Computed values

dried amorphous SiO2 surface exposing strained Si sites (free OH density 1.4 nm⁻²), tricarbonyl(trimethylenemethane)ruthenium adsorbed on a full inhibitor layer of butanethiol (bound by BuSH → C4H9S* + H*; 0.7 per nm²), 1.45 nm² cell, gas at 10 Pa by transition-state theory on ωB97M-V//r²SCAN+rVV10 (remark: not checked against measurements; one patch of a glass that a learned potential made; the slab has a lower form; with estimated vibrations) → log10 of the equilibrium fractional coverage of the molecular (non-dissociated) precursor state at 250 °C, ignoring its reactions -6.9
bare TiN(100), (1,3-cyclohexadiene)(p-cymene)ruthenium adsorbed on a full inhibitor layer of acetylacetone (enol) (bound by Hacac → C5H7O2* + ½ H2; 3.4 per nm²), less one molecule per cell,, 1.78 nm² cell, gas at 10 Pa by transition-state theory on r²SCAN+rVV10 (remark: not checked against measurements; its electronic state is in doubt; with estimated vibrations) → log10 of the equilibrium fractional coverage of the molecular (non-dissociated) precursor state at 250 °C, ignoring its reactions -9.7
OH-terminated amorphous HfO2 (6.7 OH nm⁻²), dimethylbis(methylcyclopentadienyl)hafnium adsorbed on a full inhibitor layer of acetylacetone (enol) (bound by Hacac + OH* → C5H7O2* + H2O; 3.3 per nm²), 1.19 nm² cell, gas at 10 Pa by transition-state theory on optB88-vdW//r²SCAN+rVV10 (remark: not checked against measurements; one patch of a glass that a learned potential made; with estimated vibrations) → log10 of the equilibrium fractional coverage of the molecular (non-dissociated) precursor state at 250 °C, ignoring its reactions -6.2
clean Cu(111), dimethylbis(methylcyclopentadienyl)hafnium adsorbed on a full inhibitor layer of butanethiol (bound by BuSH → C4H9S* + ½ H2; 6.1 per nm²), less one molecule per cell,, 1.48 nm² cell, gas at 10 Pa by transition-state theory on optB88-vdW//r²SCAN+rVV10 (remark: not checked against measurements; with estimated vibrations) → log10 of the equilibrium fractional coverage of the molecular (non-dissociated) precursor state at 250 °C, ignoring its reactions -6.6
bare Ru(0001), bis(cyclopentadienyl)cobalt adsorbed on a full inhibitor layer of bis(dimethylamino)dimethylsilane (bound by SiMe2(NMe2)2 → SiC6H17N2* + ½ H2; 1.9 per nm²), 1.57 nm² cell, gas at 10 Pa by transition-state theory on r²SCAN+rVV10 (remark: not checked against measurements; with estimated vibrations) → log10 of the equilibrium fractional coverage of the molecular (non-dissociated) precursor state at 250 °C, ignoring its reactions -6.2
clean W(110), MoCl5 adsorbed on a full inhibitor layer of HCOOH (bound by HCOOH → CHO2* + ½ H2; 7.4 per nm²), 1.48 nm² cell, gas at 10 Pa by transition-state theory on rev-vdW-DF2//r²SCAN+rVV10 (remark: not checked against measurements; with estimated vibrations) → log10 of the equilibrium fractional coverage of the molecular (non-dissociated) precursor state at 400 °C, ignoring its reactions -2.6
W native oxide, modeled as a-WO3 with 4.1 OH/nm², tricarbonyl(1,3-cyclohexadiene)ruthenium adsorbed, 1.46 nm² cell, gas at 10 Pa by transition-state theory on rev-vdW-DF2//r²SCAN+rVV10 (remark: not checked against measurements; one patch of a glass that a learned potential made) → log10 of the equilibrium fractional coverage of the molecular (non-dissociated) precursor state at 250 °C, ignoring its reactions -8.7
clean amorphous Al2O3, HfCl4 adsorbed on a full inhibitor layer of aniline (bound by aniline → C6H6N* + H*; 2.7 per nm²), 1.11 nm² cell, gas at 10 Pa by transition-state theory on ωB97M-V//r²SCAN+rVV10 (remark: not checked against measurements; one patch of a glass that a learned potential made; with estimated vibrations) → log10 of the equilibrium fractional coverage of the molecular (non-dissociated) precursor state at 250 °C, ignoring its reactions -0.8